Formula & Symmetry & Theory & Density of states at the Fermi level with spin-orbit coupling [per eV per atom] \\
\hline
ZrCo4Sn & F-43m & r²SCAN & 1.09 \\
Sr3AgSn3 & C2/m & r²SCAN & 0.26 \\